First-principles data

formula & space group & theory & result \\
\hline
Ba5PtAg & P21/m & DFT (r2SCAN) & saturation magnetization 0.015 T; spin polarisation P(E_F) 0.0 % \\
NiCoCr2 & Pmmm, no. 47 & DFT (r2SCAN) & saturation magnetization 0.30 T; spin polarisation P(E_F) -9 % \\
Ba6PdSb2N & P21/c & r2SCAN+rVV10 & saturation magnetization 0.031 T; spin polarisation P(E_F) 60 % \\
Cs2KGdCl6 & Fm-3m & r2SCAN+rVV10 & saturation magnetization 0.24 T \\
CrFeKF6 & C2/c, no. 15 & r2SCAN+U & saturation magnetization 0.58 T \\
Pu2AgK3S6 & C2/m, no. 12 & r2SCAN+rVV10 & saturation magnetization 0.31 T \\
Sc2C & Cmcm & DFT (r2SCAN) & saturation magnetization 0.039 T; spin polarisation P(E_F) -17 % \\
Np3CrNa4N8 & C2/m, no. 12 & DFT (r2SCAN) & saturation magnetization 0.37 T; spin polarisation P(E_F) 100 % \\